Computed values

[DFT (LDA)] Ag3Ir2Sc3 (P-62m, No. 189): mean density of states in a window of roughly ±0.2 eV centred on E_F = 0.466 states/eV per atom
[DFT-PBEsol] AlInScN3 (P3m1, No. 156), +1.2% axial strain in the [0001] direction: calculated bandgap energy = 0.94 eV
[PBEsol+DMFT] Hf4Co2Cu (R-3m), -2.4% uniaxial strain along [0001]: maximum dynamically screened moment of a d shell in the paramagnetic state = 0.238 μ_B, largest instantaneous d-electron local moment = 1.453 μ_B, ratio of the quasiparticle effective mass to the band mass = 1.168
[DFT (LDA)] MnCuSrGe2 (I-4m2, No. 119), +3% axial strain in the [001] direction: strain energy per atom = 3.474 meV/atom, uniaxial stress (tension positive) = 1.893 GPa